Calculated properties

HSE06 on r²SCAN geometries gives an O vacancy holding one H (charge 0; with one electron trapped on metals) in amorphous InGaZnO4 (remark: not checked against measurements; a learned potential made the glass; such forms are almost never the stable ones; most sites may ionize in a larger cell; some sites aren't minima in HSE06; some sites ionize in HSE06) a standard deviation σ of the entire electron paramagnetic resonance spectrum due to indium, gallium and hydrogen hyperfine splittings, mean of 16 sites of 425.7 mT, a second-moment width √M_2 of the whole EPR spectrum from In, Ga and H hyperfine couplings (lowest of 16 sites) of 38.4 mT, a maximum standard deviation of the full EPR spectrum due to In, Ga and H hyperfine coupling among 16 sites of 818.8 mT and a 1σ scatter over 16 sites in the square root of the second central moment of the full ESR spectrum from In, Ga and H hyperfine splittings of 277.7 mT.
HSE06 on r²SCAN geometries gives an O vacancy (charge +1; the missing O was bonded to 2 Ga and 1 Zn; nearest metals Ga at 1.7 Å, Zn at 2.9 Å, Ga at 3.0 Å, Ga at 3.1 Å and Ga at 3.3 Å) in amorphous indium gallium zinc oxide with an atomic ratio of In:Ga:Zn = 1:3:2 (remark: not checked against measurements; a learned potential made the glass; this form is never the stable one in HSE06) a second-moment width √M_2 of the full In, Ga and H ESR hyperfine envelope of 125.4 mT, an rms width of the whole ESR spectrum from In, Ga and H hyperfine coupling with the dominant nucleus omitted of 24.7 mT and a fractional spin participation ratio in a supercell of approximately 170 atoms of 0.020.